| compound | case | functional | remark | result |
|---|---|---|---|---|
| baddeleyite-type hafnia | Os at the Hf position, spin state with total moment 1 μB for defect charge -1 and 0 μB for defect charge -2 | DFT (r2SCAN) | such energies were too low in their lab check | vertical optical transition energy for electron ionization at q = -2 1.86 eV |
| the Si adatom on Ca-terminated CrB-type CaSi(010) | ideal cut, lowest-energy termination | RPBE | not checked against measurements | effective formation energy E_f,eff at T = 300 °C, referenced to the stoichiometric bulk 0.43 eV |
| amorphous multicomponent oxide with In, Ga and Zn cations in a mole ratio of 2:1:1 | O atom (neighbours Ga at 1.86 Å (which has 5 O), Ga at 1.93 Å (5 O), In at 2.16 Å (4 O); 3.34 Å from the defect) at an O vacancy (charge +1; the missing O was bonded to 2 In and 1 Ga; nearest metals In at 1.9 Å, Ga at 2.2 Å, In at 2.2 Å, Zn at 3.8 Å and In at 3.9 Å) | HSE06 on r2SCAN geometries | not checked against measurements; a learned potential made the glass; this form is never the stable one in HSE06 | Fermi contact coupling A_iso of ¹⁷O -21.7 MHz; smallest-magnitude principal value of the ¹⁷O hyperfine tensor -12.5 MHz; intermediate-magnitude principal value of the ¹⁷O hyperfine tensor -12.7 MHz; largest-magnitude ¹⁷O A-tensor principal component -40.0 MHz |
| tetragonal SnO₂ (P42/mnm) doped with 8.6×10²⁰ cm⁻³ W (3.12% of the Sn sites) | without spin-orbit coupling, periodic arrangement of neutral dopant atoms, undoped bulk r2SCAN cell dimensions | DFT (r2SCAN) | the same calculation in HSE06 missed its lab check | optical effective mass along the c axis (undoped host, rigid bands, same electron concentration) 0.332 m₀; optical effective mass perpendicular to the c axis (undoped host, rigid bands, same electron concentration) 0.405 m₀ |